According to GGA-PBEsol, an isolated sheet of BiScSeTe2 (uniaxial Δa/a0 = +2.4%, with a the shortest lattice vector) has a strain-induced change in total energy of 3.071 meV/atom and a 2D uniaxial stress σ (positive in tension) of 1.492 N/m.
According to MACE-MPA-0 (machine-learned potential), InAl2N3 (indium aluminum nitride) (Cm, monoclinic) (under biaxial strain of +1.2% in the (010) plane) has a strain-induced change in total energy of 3.567 meV/atom and a half-trace of the in-plane stress tensor (compression negative) of 3.969 GPa.
At the GGA-PBEsol level, TiVSi4 (titanium vanadium silicide) (Amm2, orthorhombic) ((010) plane strained biaxially by +2.4%, remaining dimensions unchanged) (remark: doubtful) shows a strain-induced change in total energy of 15.52 meV/atom.
At the GGA-PBEsol level, a sheet of PtPI (+2% biaxial strain in its plane) shows a strain-induced change in total energy of 7.174 meV/atom and a mean in-plane stress (σxx + σyy)/2 (negative in compression) of 1.466 N/m.
According to PET-OMat-S (machine-learned potential), ordered Co3As0.5P0.5 (C2, monoclinic) (under biaxial strain of -1.5% in the (010) plane) has a strain-induced change in total energy of 3.976 meV/atom and a half-trace of the in-plane stress tensor (compression negative) of -3.809 GPa.
At the GFN1-xTB (tight binding) level, BN (P-6m2, hexagonal) (under biaxial strain of +4.5% in the (0001) plane) shows a strain-induced change in total energy of 110.3 meV/atom and a half-trace of the in-plane stress tensor (compression negative) of 38.52 GPa.
According to CHGNet 0.3.0 (machine-learned potential), CrTaO4 (chromium tantalum oxide) (I4_1md, tetragonal) ((110) plane strained biaxially by +2.4%, remaining dimensions unchanged) has a strain-induced change in total energy of 16.03 meV/atom and a half-trace of the in-plane stress tensor (compression negative) of 9.222 GPa.
According to PBE+D3(BJ), MoSeTe (P6_3mc, hexagonal) (under biaxial strain of -0.8% in the (0001) plane) has a strain-induced change in total energy of 1.846 meV/atom and a half-trace of the in-plane stress tensor (compression negative) of -1.544 GPa.
According to PET-MAD-S 1.6 (machine-learned potential), HfZr2TiN4 (hafnium zirconium titanium nitride) (Pmm2, orthorhombic) (-0.75% axial strain in the [100] direction) has a strain-induced change in total energy of 0.598 meV/atom and an applied uniaxial stress (σ > 0 for tension) of -2.244 GPa.
At the SevenNet-0 (machine-learned potential) level, cubic SrVO3 (Pm-3m) (-0.5% biaxial strain in the (111) plane) shows a strain-induced change in total energy of 0.443 meV/atom and a half-trace of the in-plane stress tensor (compression negative) of -1.196 GPa.
At the PET-OMat-S (machine-learned potential) level, Ni3Pb2S2 (nickel lead sulfide) (R-3m, rhombohedral) (under biaxial strain of -1% in the (0001) plane) shows a strain-induced change in total energy of 1.184 meV/atom and a half-trace of the in-plane stress tensor (compression negative) of -1.076 GPa.
At the PET-OMat-S (machine-learned potential) level, intermetallic FeCoPtNi (Pmmm, orthorhombic) (applied [001]–[010] shear of +1.8%) shows a strain-induced change in total energy of 1.599 meV/atom and a shear stress of 2.306 GPa.
According to PET-OMat-S (machine-learned potential), RuCo3GeSi3 (R3, rhombohedral) (under biaxial strain of -1.5% in the (0001) plane) has a strain-induced change in total energy of 5.959 meV/atom and a half-trace of the in-plane stress tensor (compression negative) of -5.454 GPa.
According to GGA-PBEsol, Sn2ZrTiO6 (tin zirconium titanium oxide) (Pmm2, orthorhombic) (-1.5% axial strain in the [010] direction) has a strain-induced change in total energy of 1.347 meV/atom and an applied uniaxial stress (σ > 0 for tension) of -1.973 GPa.
According to GGA-PBEsol, Sn4SSe2Te (Pmmm) (+4.5% shear strain between [001] and [010]) has a strain-induced change in total energy of 2.461 meV/atom and a shear stress of 0.652 GPa.
According to PET-OMAD-S (machine-learned potential), Hf2Zr2CN3 (Imm2, orthorhombic) ((010) plane strained biaxially by +2%, remaining dimensions unchanged) has a strain-induced change in total energy of 17.06 meV/atom and a half-trace of the in-plane stress tensor (compression negative) of 11.01 GPa.
According to bond-order (force field), zinc-blende GaAs (F-43m) (+2% biaxial strain in the (110) plane) has a strain-induced change in total energy of 8.219 meV/atom and a half-trace of the in-plane stress tensor (compression negative) of 2.846 GPa.
At the GGA-PBEsol level, LaBiAl2O6 (lanthanum bismuth aluminum oxide) (R32, rhombohedral) ((0001) plane strained biaxially by +3%, remaining dimensions unchanged) shows a strain-induced change in total energy of 26.92 meV/atom and a half-trace of the in-plane stress tensor (compression negative) of 12.75 GPa.
According to PET-MAD-S 1.6 (machine-learned potential), intermetallic Ag3Cu3Sn2 (Pm, monoclinic) (-1% axial strain in the [001] direction) has a strain-induced change in total energy of 0.284 meV/atom and an applied uniaxial stress (σ > 0 for tension) of -0.588 GPa.
According to GGA-PBEsol, Sc4AlInN6 (scandium aluminum indium nitride) (C2/m, monoclinic) (-0.5% axial strain in the [010] direction) has a strain-induced change in total energy of 0.345 meV/atom and an applied uniaxial stress (σ > 0 for tension) of -1.833 GPa.
According to SevenNet-0 (machine-learned potential), an isolated sheet of ordered MnSe0.75Te0.25 (uniaxial Δa/a0 = +1.5%, with a the shortest lattice vector) has a strain-induced change in total energy of 0.834 meV/atom and a 2D uniaxial stress σ (positive in tension) of 0.543 N/m.
According to r²SCAN+D3(BJ), CuBiSeCl2 (Cmcm) (+1.6% biaxial strain in the (001) plane) has a strain-induced change in total energy of 1.645 meV/atom and a half-trace of the in-plane stress tensor (compression negative) of 0.839 GPa.
At the PET-OMat-S (machine-learned potential) level, AgCrSe2 (silver chromium selenide) (R3m, rhombohedral) ((11-20) plane strained biaxially by +3%, remaining dimensions unchanged) shows a strain-induced change in total energy of 16.78 meV/atom and a half-trace of the in-plane stress tensor (compression negative) of 3.829 GPa.
At the MACE-MPA-0 (machine-learned potential) level, WMo3N4 (P-6m2) (-3% uniaxial strain along [0001]) shows a strain-induced change in total energy of 21.57 meV/atom and an applied uniaxial stress (σ > 0 for tension) of -23.07 GPa.